Simulation summary

[revTPSS] Li2TaSbO6 (space group R-3, rhombohedral): mean electron effective mass = 0.64 m_e
[rSCAN] MoSSe, two-dimensional crystal, in-plane strain: +1%, biaxial: mean electron effective mass = 0.45 m_e